BaSiF6 (R-3) by DFT-LDA -> harmonic mean of the directional hole effective masses 2.460 m_0
ZnMg₄SeTe₄ (No. 8), +2.25% (001) biaxial strain, out-of-plane dimension fixed by DFT-LDA (remark: doubtful) -> harmonic mean of the directional hole effective masses 0.368 m_0